First-principles data

According to DFT (r2SCAN), the (10-10) TaYN2 surface in R-3m, No. 166 (slab thickness = 3.7 Å) (remark: doubtful) has a density of states within about 0.2 eV of the Fermi level of 0.355 states/eV per atom.
According to HISS, Pt3W in Pmmn, No. 59 has a density of states within about 0.4 eV of the Fermi level of 0.406 states/eV per atom.
According to DFT (r2SCAN), the (11-20) GaHf4AsN2 surface in P-6m2, No. 187 (slab thickness = 8.2 Å) has a density of states within about 0.2 eV of the Fermi level of 0.478 states/eV per atom.
According to DFT (PBEsol), Y2NBi in P4/nmm, No. 129 has a lowest optical phonon at the zone centre (negative if imaginary) of 49.62 cm⁻¹.
At the MACE-MPA-0 (machine-learned potential) level, Pb3ZnSe4 in Pm-3m, No. 221 (remark: doubtful: the cell and its end members may not have kept one structure) shows an energy of mixing from PbSe and ZnSe in the Fm-3m structure of 112.6 meV/atom.
According to DFT (PBEsol), the (010) InTi5 surface in Amm2, No. 38 (slab thickness = 7.3 Å) has a work function of 3.46 eV.
According to r2SCAN+rVV10, the (0001) surface of Ni3Au2In2 in R-3m (6.7 Å film) has a work function of 4.65 eV.
At the DFT (LDA) level, ordered Ga0.4Al0.6P in Cm, No. 8 shows an energy of formation of -0.52 eV/atom.
According to TM, CoRuTaMg in F-43m, No. 216 has a density of states within about 0.4 eV of the Fermi level of 0.265 states/eV per atom.
At the WC level, the (11-20) surface of LuCuZnAs2 in P3m1 (8.1 Å film) shows an electron affinity of 3.56 eV.
According to hybrid DFT (HSE06), Ti5In6 in Immm has a calculated band gap of 0.00 eV.
According to DFT (r2SCAN), CuCo4 in R-3m, No. 166 (remark: without LO-TO splitting) has a top optical phonon of 277 cm-1.